[r2SCAN ΔSCF on r2SCAN+rVV10 geometries] surface-hydroxylated m-HfO2(-111) (2.3 OH_t and 2.3 OH_br per nm²), surface Hf atom (bonded to 6 O and H; 1.6 Å below the adsorbate-free surface's top heavy atom; one of 2 alike) beside intact adsorbed Si2H6, adsorbate coverage of 0.76 per nm² (remark: its lab check passed, but had no case like this; less sure for a transition metal in a compound): Hf 4f7/2 binding energy shift relative to the substrate peak = 0.02 eV, initial-state component of the Hf 4f7/2 binding energy shift with respect to the substrate line = 0.02 eV, final-state (screening) contribution to the Hf 4f7/2 binding energy shift from the substrate line = 0.00 eV
[r2SCAN ΔSCF on r2SCAN+rVV10 geometries] α-cristobalite SiO2(101) with 4.9 Q³ silanols/nm², Hf atom (in C8H21HfO4; bonded to 4 O, and to 2 O of the surface) of reacted Hf(OEt)4 (turned into C8H21HfO4 (with H from the slab, on O)), adsorbate coverage of 0.61 per nm² (remark: not checked against measurements; other products may be lower; less sure for a transition metal in a compound): core-level Hf 4f7/2 binding-energy shift (relative to Hf bonded to 4 O in gaseous Hf(OEt)4) = 0.04 eV, initial-state part of the Hf 4f7/2 shift (relative to Hf bonded to 4 O in gaseous Hf(OEt)4) = 0.68 eV, final-state (screening) part of the Hf 4f7/2 shift (relative to Hf bonded to 4 O in gaseous Hf(OEt)4) = -0.64 eV